With r2SCAN + T-matrix and Boltzmann transport, we obtain for Ti on Zn's site in ZnInGaO4 (R3m) (ordered model, charge +2, no free-carrier scattering, 1e20 defects/cm³, averaged over directions) (remark: this method missed its lab check on dopants that give free carriers; the defect's scattering is probably a little low; the real, disordered material conducts heat much less well) a phonon thermal conductivity kph at 300 K for a Casimir length of 20 nm of 5.09 W/(m K), a phonon thermal conductivity kph at 300 K for a Casimir length of 100 nm of 8.78 W/(m K) and a phonon thermal conductivity kph at 300 K for a Casimir length of 1000 nm of 14.9 W/(m K).